DFT results

r²SCAN run on Ta3Cu2 in I4/mmm, neutral Cu vacancy, 25-atom cell finished: density of states within about 0.4 eV of the Fermi level = 0.558 states/eV per atom
PET-OMAD-S (machine-learned potential) run on La2AuCu4Si3 in C222, Ga substituting for Si (5-fold site), 1 in 9 finished: substitution energy = 0.49 eV